{"compound": "CH3CH adsorbed on Si-terminated MnP-type RhSi(011) (axes b < a < c)", "method": "RPBE//rev-vdW-DF2", "remark": "the same calculation in rev-vdW-DF2 missed its lab check", "formation energy (against CH4(g) and H2(g)) [eV]": 2.11}
{"compound": "reactant complex of the gas-phase ligand exchange Ni(CH2CHCH2)Cp + Al(CH3)3 → Ni(CH2CHCH2)(CH3) + Al(CH3)2Cp", "system": "multiplicity = 1", "method": "ωB97X-D3(BJ)", "Ni-C distance (bond that the reaction breaks) [Å]": 2.09, "Ni-C Mayer bond order (bond that the reaction breaks)": 1.83, "Al-C distance (bond that the reaction breaks) [Å]": 1.97, "Al-C Mayer bond order (bond that the reaction breaks)": 1.06, "Ni-C distance (bond that the reaction forms) [Å]": 3.64, "Ni-C Mayer bond order (bond that the reaction forms)": 0.00}
{"compound": "single F-for-O substitution in an amorphous oxide with cation composition In:Ga:Zn = 2:1:3", "system": "O site originally coordinated by two Zn at 1.94 and 1.97 Å and two In at 2.12 and 2.27 Å", "method": "HSE06 (relaxed in HSE06)", "remark": "a learned potential made the glass; not checked against measurements; one site in one model; the ion has left its site, so it's more like an interstitial near a neutral vacancy", "transition level below conduction band (+1/-1) [eV]": -0.47}
{"compound": "HO2⁻-mediated Si–H bond oxidation of the SiGe model cluster SiH2(GeH3)–H in aqueous solution", "system": "explicit solvation by 3 extra waters, 1 molar etchant, oxidation in more than one elementary step", "method": "LC-ωPBE-D3(BJ)/SMD//B3LYP-D4", "remark": "this method missed its lab check; the change with temperature is unreliable", "log10 of the Eyring rate per bond in s⁻¹ (80 °C, 1 mol/L of etchant)": -4.2}